Simulation summary

Task: estimate the transition-state theory with Eckart tunneling on PBE0-D3(BJ)//ωB97X-D3(BJ) result for the gas-phase oxidative addition Ru(Me-amd)2(CO) + CH4 → RuH(Me-amd)2(CH3)(CO) (Me-amd: N,N'-dimethylacetamidinate) (remark: the same calculation in ωB97M-V missed its lab check on rates; one step's saddle wasn't found in DFT; may be far slower at low pressure).
Answer: log10 k_HPL at 100 °C (k in cm³/molecule/s) -29.4, log10 k_HPL at 200 °C (k in cm³/molecule/s) -26.0, log10 k_HPL at 300 °C (k in cm³/molecule/s) -23.7 and log10 k_HPL at 400 °C (k in cm³/molecule/s) -22.1